First-principles data

* bare monoclinic ZrO2(-111), surface Zr atom (bonded to 6 O, and to C of the adsorbate; 1.4 Å below the adsorbate-free surface's top heavy atom) beside intact adsorbed Ru(EtCp)2, coverage 0.75 per nm²: PBEsol ΔSCF on r2SCAN+rVV10 geometries (remark: its lab check passed, but had no case like this; less sure for a transition metal in a compound) EB(Zr 3d5/2) − EB(substrate Zr 3d5/2) -0.02 eV